Computed values

We ran PBEsol on stannite-type Ag₂ZnGeS₄ and found that its lowest optical phonon at the zone centre (negative if imaginary) is 48.77 cm⁻¹.